a-InGaZnO (In:Ga:Zn = 2:1:1), O atom (bonded to 2 In, 1 Ga and 1 Zn at 1.88 to 2.39 Å), no defects, quench #6
functional: r2SCAN with semicore states
remark: such values missed their lab check; a learned potential made the glass
C_Q(¹⁷O): -3.03 MHz

amorphous In-Ga-Zn oxide (In:Ga:Zn = 1:3:2), O atom (bonded to 2 Ga and 1 Zn at 1.81 to 2.05 Å), defect-free, quenched sample 2
functional: r2SCAN with semicore states
remark: such values missed their lab check; a learned potential made the glass; the sign means little, as η is near 1
C_Q(¹⁷O): 4.30 MHz

a-InGaZnO (In:Ga:Zn = 2:2:1), O atom (bonded to 2 In and 1 Ga; 3.41 Å from the defect) at interstitial H (charge -1; as a hydroxyl; nearest metals Ga at 2.4 Å, Zn at 2.4 Å, Ga at 2.6 Å, In at 2.8 Å and Zn at 2.9 Å)
functional: HSE06 on r2SCAN geometries
remark: such values missed their lab check; a learned potential made the glass; it may ionize in a larger cell; metals trap two of the electrons, and in HSE06 such forms are almost never as stable as charge +1
C_Q(¹⁷O): 5.55 MHz

a-InGaZnO4 model prepared by cooling at 3 K/ps, O atom (bonded to 1 In and 3 Zn; 2.85 Å from the defect) at an O vacancy holding two H (charge 0; as two H on metals; the missing O was bonded to 1 In, 1 Ga and 1 Zn; nearest metals Zn at 2.1 Å, In at 2.1 Å, Zn at 2.7 Å, Ga at 3.0 Å and Ga at 3.1 Å)
functional: HSE06 on r2SCAN geometries
remark: such values missed their lab check; a learned potential made the glass
C_Q(¹⁷O): -2.06 MHz

amorphous InGaO_x (In/Ga = 3/1), O atom (bonded to 2 In and 1 Ga; 3.54 Å from the defect) at an O vacancy (charge +2; the missing O was bonded to 4 In; nearest metals In at 2.0 Å, In at 2.2 Å, In at 2.3 Å, In at 3.0 Å and Ga at 3.2 Å)
functional: LAK on r2SCAN geometries
remark: such values missed their lab check; a learned potential made the glass
C_Q(¹⁷O): 4.52 MHz

amorphous In-Ga-Zn oxide (In:Ga:Zn = 4:2:3), O atom (bonded to 2 In, 1 Ga and 1 Zn; 2.83 Å from the defect) at an O vacancy holding two H (charge 0; as two H on metals; the missing O was bonded to 3 In; nearest metals In at 2.0 Å, In at 2.2 Å, In at 2.3 Å, Ga at 3.0 Å and Zn at 3.1 Å)
functional: r²SCAN
remark: such values missed their lab check; a learned potential made the glass
C_Q(¹⁷O): -2.82 MHz
quadrupolar asymmetry parameter ηQ: 0.80

amorphous InZnO_x (In/Zn = 1/3), O atom (bonded to 2 In and 2 Zn at 2.01 to 2.29 Å), no defects, quench #4
functional: r2SCAN with semicore states
remark: such values missed their lab check; a learned potential made the glass
C_Q(¹⁷O): 3.39 MHz

a-InGaZnO (In:Ga:Zn = 1:1:2), O atom (bonded to 1 In, 1 Ga and 2 Zn; to 1 In, 1 Ga and 1 Zn without the defect; 3.31 Å from the defect) at an O vacancy (charge +2; the missing O was bonded to 2 Ga and 1 Zn; nearest metals Ga at 2.1 Å, Zn at 2.4 Å, Zn at 3.1 Å, Ga at 3.2 Å and Zn at 3.5 Å)
functional: r²SCAN
remark: such values missed their lab check; a learned potential made the glass
C_Q(¹⁷O): 4.08 MHz
quadrupolar asymmetry parameter ηQ: 0.28

a-InGaZnO (In:Ga:Zn = 1:4:1), O atom (bonded to 1 Ga and 3 Zn at 1.89 to 2.12 Å), no defects, quench #1
functional: LAK on r2SCAN geometries
remark: such values missed their lab check; a learned potential made the glass
C_Q(¹⁷O): -1.73 MHz

a-InGaZnO (In:Ga:Zn = 3:1:2), O atom (bonded to 2 In and 2 Zn; 2.37 Å from the defect) at interstitial H (charge -1; as H on metal; nearest metals In at 1.7 Å, Zn at 2.4 Å, Zn at 2.4 Å, Zn at 2.5 Å and In at 2.8 Å)
functional: r²SCAN
remark: such values missed their lab check; a learned potential made the glass; usually not the lowest form at this charge; the sign means little, as η is near 1
C_Q(¹⁷O): 2.45 MHz
quadrupolar asymmetry parameter ηQ: 0.97

amorphous Ga2O3, O atom (bonded to 3 Ga at 1.82 to 2.28 Å), no defects, quench #3
functional: r²SCAN
remark: such values missed their lab check; a learned potential made the glass
C_Q(¹⁷O): 4.92 MHz
quadrupolar asymmetry parameter ηQ: 0.60

amorphous In-Ga-Zn oxide (In:Ga:Zn = 4:1:1), O atom (bonded to 3 In and 1 Zn at 2.10 to 2.25 Å), defect-free, quenched sample 4
functional: HSE06 on r2SCAN geometries
remark: such values missed their lab check; a learned potential made the glass
C_Q(¹⁷O): 2.86 MHz

a-InGaZnO (In:Ga:Zn = 5:1:6), O atom (bonded to 2 In and 2 Zn at 2.04 to 2.29 Å), no defects, quench #3
functional: HSE06 on r2SCAN geometries
remark: such values missed their lab check; a learned potential made the glass
C_Q(¹⁷O): 4.06 MHz

amorphous In-Ga-Zn oxide (In:Ga:Zn = 1:2:1), O atom (bonded to 1 In, 1 Ga and 1 Zn; to 2 In, 1 Ga and 1 Zn without the defect; 2.92 Å from the defect) at an O vacancy holding one H (charge -1; as H on metal; the missing O was bonded to 1 In and 2 Ga; nearest metals In at 1.6 Å, Ga at 1.7 Å, Ga at 2.0 Å, Zn at 3.4 Å and In at 3.8 Å)
functional: LAK on r2SCAN geometries
remark: such values missed their lab check; a learned potential made the glass; metals trap two of the electrons, and in HSE06 such forms are almost never as stable as charge +1
C_Q(¹⁷O): -3.65 MHz

a-InGaZnO (In:Ga:Zn = 10:1:1), O atom (bonded to 3 In; 2.82 Å from the defect) at interstitial H (charge -1; as H on metal; nearest metals In at 1.9 Å, In at 2.2 Å, In at 2.5 Å, In at 3.4 Å and In at 3.6 Å)
functional: LAK on r2SCAN geometries
remark: such values missed their lab check; a learned potential made the glass; usually not the lowest form at this charge; includes a lasting rearrangement of the glass
C_Q(¹⁷O): 4.89 MHz

amorphous In-Ga-Zn oxide (In:Ga:Zn = 1:1:4), O atom (bonded to 2 Ga and 2 Zn at 1.87 to 2.32 Å), defect-free, quenched sample 4
functional: HSE06 on r2SCAN geometries
remark: such values missed their lab check; a learned potential made the glass; the sign means little, as η is near 1
C_Q(¹⁷O): -3.72 MHz

amorphous InGaO_x (In/Ga = 1/5), O atom (bonded to 1 In and 3 Ga at 1.86 to 2.54 Å), no defects, quench #2
functional: r²SCAN
remark: such values missed their lab check; a learned potential made the glass
C_Q(¹⁷O): -2.19 MHz
quadrupolar asymmetry parameter ηQ: 0.81

amorphous In2O3, O atom (bonded to 3 In; 3.18 Å from the defect) at an O vacancy (charge 0; the missing O was bonded to 4 In; nearest metals In at 1.6 Å, In at 1.8 Å, In at 2.4 Å, In at 2.5 Å and In at 3.7 Å)
functional: r²SCAN
remark: such values missed their lab check; a learned potential made the glass
C_Q(¹⁷O): 3.38 MHz
quadrupolar asymmetry parameter ηQ: 0.43

amorphous InZnO_x (In/Zn = 1/1), O atom (of a hydroxyl; neighbours Zn at 2.04 Å (which has 4 O), Zn at 2.05 Å (4 O), In at 2.24 Å (6 O); H at 0.970 Å; 0.97 Å from the defect) at interstitial H (charge +1; as a hydroxyl; nearest metals Zn at 2.5 Å, Zn at 2.5 Å, In at 2.8 Å, In at 2.9 Å and In at 3.1 Å)
functional: HSE06 on r2SCAN geometries
remark: such values missed their lab check; a learned potential made the glass
C_Q(¹⁷O): -6.94 MHz
quadrupolar asymmetry parameter ηQ: 0.28